Calculated properties

## Ta2O5 in the amorphous state, reaction Ta-O + HBr → Ta-Br + H-O of one molecule with one Ta-O bond, prior to exposure to the molecule, single site chosen for low TS energy: bond length 1.89 Å, attacked Ta bound to 5 O, leaving O bound to 2 Ta at 160° to the bond
r2SCAN+rVV10 results
remark: a learned potential made the glass
Bader effective charge of the Ta being attacked: 2.93 e
Bader charge of the leaving oxygen: -1.16 e

## amorphous Ta3N5, reaction Ta-N + HBr → Ta-Br + H-N of one molecule with one Ta-N bond, at one 2.12 Å bond picked as typical, with the attacked Ta bonded to 6 N, and the leaving N to 4 Ta at angles of 88°, 99° and 171° to the bond, in the product
r2SCAN+rVV10 results
remark: a learned potential made the glass; other bonds change too
Bader effective charge of the Ta being attacked: 2.50 e
Bader charge of the leaving nitrogen: -1.44 e
q_Bader(Br of the molecule): -0.50 e
QTAIM charge of the transferred H atom: 0.44 e